Calculated properties

| compound | space group | system | method | result |
|---|---|---|---|---|
| Cd2OFCl | Cmme | at the lattice parameters of Pb2OFCl | PBE | average nearest-neighbor distance ⟨dNN⟩ 2.275 Å; average distance from the Cd site to its 4 nearest neighbors 2.283 Å |
| Hf3Ti4N7 | Immm | [100], [010] shear strain component = +1.2% | PBE | average nearest-neighbor distance ⟨dNN⟩ 2.159 Å; shortest N–X distance (X in the first shell) 2.127 Å; maximum distance from N to its first-shell neighbors 2.265 Å |
| SrPb3 | Pm-3m | +3% biaxial strain in (111), no Poisson relaxation | r2SCAN | average nearest-neighbor distance ⟨dNN⟩ 3.578 Å; shortest Pb–X distance (X in the first shell) 3.578 Å; maximum distance from Pb to its first-shell neighbors 3.649 Å |
| cobalt(II) selenide | P63/mmc | uniaxial [0001] strain of +1.5%, laterally clamped | PBEsol | average nearest-neighbor distance ⟨dNN⟩ 2.428 Å; shortest Co–X distance (X in the first shell) 2.428 Å; maximum distance from Co to its first-shell neighbors 2.596 Å |